We ran PBE on the (110) surface of B2 RuAl (Pm-3m) (8.5 Å film) and found that its average nearest-neighbor distance is 2.589 Å, its film thickness (nucleus to nucleus) is 6.334 Å and its minimum interatomic distance is 2.585 Å.
We ran r2SCAN on the rock-salt ScN (001) surface (Fm-3m, #225) (11.3 Å thick) and found that its ionisation energy is 3.71 eV.
When the Co2NiCu2 (001) surface (Immm, #71) (6.2 Å thick) is calculated with PBEsol, the average nearest-neighbor distance is 2.394 Å, the film thickness (nucleus to nucleus) is 4.764 Å and the minimum interatomic distance is 2.382 Å.
We ran PBEsol on ZrNb2Mo3C6 (P2/m, #10) and found that its average nearest-neighbor distance around Nb (CN = 6) is 2.191 Å.
We ran r2SCAN on a neutral As-on-B antisite in GaBAs2 (R3m) (28-atom cell) and found that its avg. 1NN radial relaxation around the defect (+ outward, − inward) is 0.353 Å and its maximum host-atom displacement is 0.439 Å.
We ran LDA on the YCuAs2 (100) surface (P4/nmm, #129) (7.7 Å thick) and found that its near-Fermi-level density of states (DOS, window half-width ≈ 0.2 eV) is 0.367 states/eV per atom.
We ran PBEsol+D3 on the (11-20) surface of 2H-CuInO2 (P63/mmc) (8.4 Å film) and found that its CBM depth below vacuum is 4.43 eV.
When PtCu5 (P-3m1, #164) is calculated with r2SCAN (remark: doubtful: it includes the strain energy of another functional's geometry), the ΔHf is -0.03 eV per atom.
When a Sr substitutional on Ca (Sr(Ca)) in CaIn2 (P6_3/mmc, #194) (1 out of 12) is calculated with PBEsol, the near-Fermi-level density of states (DOS, window half-width ≈ 0.4 eV) is 0.207 states/eV per atom.
We ran PET-OMat-S (machine-learned potential) on the ordered Ta0.5Nb0.5C (11-20) surface (P-6m2, #187) (4.5 Å thick) and found that its surface energy per unit area is 2.36 J m⁻².
We ran PET-OMat-S (machine-learned potential) on a neutral Mg-on-Si antisite defect (Mg(Si)) in Mg2GeSiO6 (R3, #146) (40-atom host supercell, chemical potentials taken from the elemental phases) and found that its defect formation energy is 5.27 eV.
When a (001)-oriented film of ScS (approximately 8 Å thick, with Sn on the outermost Sc sites) is calculated with LDA, the near-Fermi-level density of states (DOS, window half-width ≈ 0.2 eV) is 0.426 states/eV per atom.
We ran PBE on Ti3Co2NiSi3 (Amm2, #38) and found that its near-Fermi-level density of states (DOS, window half-width ≈ 0.4 eV) is 0.768 states/eV per atom.
When ordered Hg0.8Zn0.2Se (R3m, #160) is calculated with PBE (remark: without LO-TO splitting), the highest Γ-point phonon frequency is 201 1/cm.
When the TiSiC2 (11-20) surface (P3m1, #156) (9.7 Å thick) is calculated with MS2, the CBM depth below vacuum is 3.17 eV.
When a two-dimensional structure of BiSbSeTe2 (R3m, #160) (2 ML) is calculated with HSE06@PBE (remark: doubtful), the CBM depth below vacuum is 4.27 eV.
We ran PBE on a neutral Al vacancy in AlGaO3 (R3c) (40-atom cell) and found that its calculated energy separation between the highest filled and lowest empty states is 0.000 eV.
We ran PBE+rVV10L on a Nb substitutional on W (Nb(W)) in TaW2 (Fmmm, #69) (biaxially strained by -1.2% in the (001) plane ({110} in cubic notation), 12.5% replaced by niobium) and found that its near-Fermi-level density of states (DOS, window half-width ≈ 0.4 eV) is 0.597 states/eV per atom.
When PbGeC2 (P3m1, #156) is calculated with PBEsol, the calculated energy separation between the highest filled and lowest empty states is 0.130 eV.
We ran PBE on the (010) surface of Ag3CuSn2 (Immm) (8.4 Å film) and found that its workfunction is 4.16 eV.
When HfTi2N3 (I4/mmm, #139) is calculated with PBEsol, the near-Fermi-level density of states (DOS, window half-width ≈ 0.2 eV) is 0.360 states/eV per atom, the G_Hill is 181.7 GPa, the modulus of elasticity (Hill average) is 449.3 GPa, the elastic stiffness c11 is 538.0 GPa, the elastic stiffness c12 is 221.6 GPa and the elastic stiffness c13 is 115.8 GPa.
When a Co substitutional on Ni (Co(Ni)) in ScNi2 (Fd-3m, #227) (1 out of 16) is calculated with r2SCAN, the near-Fermi-level density of states (DOS, window half-width ≈ 0.4 eV) is 0.820 states/eV per atom.
When a neutral vacant S site (Va(S)) (site 2 of 2) in Al4TeSeS2 (P3m1, #156) (72-atom host supercell, chemical potentials taken from the elemental phases) is calculated with PET-OMat-S+D3(BJ) (machine-learned potential), the defect formation energy is 4.09 eV.
We ran PBEsol on the Ta2NbP3 (010) surface (Amm2, #38) (9.9 Å thick) (remark: doubtful: the cells may differ in a second way, such as a distortion that only some of them made, so their differences needn't come from the stated change) and found that its average nearest-neighbor distance is 2.501 Å, its film thickness (nucleus to nucleus) is 8.771 Å and its minimum interatomic distance is 2.445 Å.
We ran r2SCAN on Ta3Hf3Ti2Si8 (Pmm2, #25) and found that its near-Fermi-level density of states (DOS, window half-width ≈ 0.4 eV) is 0.472 states/eV per atom.
We ran MACE-MPA-0+D3(BJ) (machine-learned potential) on a Sb substitutional on Se (Sb(Se)) (site 1 of 3) in In2Ga2Se3Te (P3m1, #156) (1 out of 12) and found that its substitutional energy is 1.48 eV.
When MnCoNi6 (P4/mmm, #123) is calculated with PBE, the volume is 11.2 Å³ per atom.
When a neutral Si-on-Ge antisite in GeSiCSn (P3m1) (36-atom cell, from the pure elements) is calculated with PET-OMAD-S (machine-learned potential), the defect formation energy is -0.04 eV.
We ran optB88-vdW on ordered Ge0.25Si0.75 (P2/m, #10) and found that its calculated band gap is 0.51 eV.
When CrGe2SeS2 (Immm, #71) is calculated with r2SCAN (remark: doubtful: the cell and its end members may not have kept one structure), the ΔH_mix relative to CrGe2Se3 (Immm) and CrGe2S3 (Immm) is 9.047 meV/atom.
When a Fe substitutional on Pt (Fe(Pt)) in L10 PtPd (25% Fe doping, -0.75% biaxial strain in the (001) plane) is calculated with r2SCAN, the near-Fermi-level density of states (DOS, window half-width ≈ 0.4 eV) is 1.051 states/eV per atom, the spin polarisation near the Fermi level is -34.35 %, the net spin magnetic moment per cell is 5.738 μB and the maximum local spin moment is 3.558 μB.
When CaPbZr2O6 (Pmm2, #25) is calculated with PBEsol, the volume is 14.2 Å³ per atom.